AgLi5S4 (C2/m)
functional: r2SCAN
conduction-band effective mass: 0.52 m0

In3AsS3 (Cm)
functional: r2SCAN
conduction-band effective mass: 0.14 m0

C2HgN2Se2 (C2/m)
functional: rev-vdW-DF2
conduction-band effective mass: 0.67 m0

HgZnS2 (P21/m)
functional: HSE06
conduction-band effective mass: 0.21 m0

C6H6ClN (chloroaniline) (P21/m)
functional: r²SCAN+D3(BJ)
remark: doubtful
conduction-band effective mass: 4.55 m0

CuGaC4N4 (P-43m)
functional: LAK
conduction-band effective mass: 2.25 m0

BaBiSe2F (P4/nmm)
functional: HSE06
conduction-band effective mass: 0.15 m0

NaRbCsAs (P63mc), external pressure of 2 GPa
functional: r2SCAN
conduction-band effective mass: 0.19 m0

HP1-silicon disulfide, uniaxial [001] strain of -2.4%
functional: vdW-DF-C09
conduction-band effective mass: 0.52 m0

MgAl2SnO6 (R3)
functional: r2SCAN
conduction-band effective mass: 0.40 m0

GaS (gallium(II) sulfide) (R-3m), biaxially strained by +2% in the (10-10) plane, cell otherwise fixed
functional: rev-vdW-DF2
conduction-band effective mass: 0.19 m0

Ti3Ca4O10 (I4/mmm)
functional: PBEsol
conduction-band effective mass: 0.56 m0

Cs2ZnI4 (cesium tetraiodozincate) (P21/m)
functional: TASK
remark: doubtful
conduction-band effective mass: 0.78 m0

CsK2MnS4 (I-42m)
functional: r2SCAN
remark: doubtful
conduction-band effective mass: 3.60 m0

AlInZn3Te6 (R3)
functional: PBEsol
conduction-band effective mass: 0.15 m0

GaNaSTe (Ima2), external pressure of 4.5 GPa
functional: r2SCAN
conduction-band effective mass: 0.30 m0